{"formula": "intermediate in the aqueous oxidation of the Ge-H bond of GeH(SiH3)(OH)-H (a cluster model of SiGe) by HO2⁻", "case": "3 further explicit waters, etchant at 1 mol/L, multistep oxidation; at this point: adduct", "xc": "B3LYP-D4/C-PCM", "Ge-H distance (bond to the leaving group) [Å]": 1.542}